Calculated properties

Sr2CuZn6Al in R-3m / DFT (r2SCAN) / reflection dip wavelength λ_dip: 390 nm / reflectance R(λ_dip): 57 %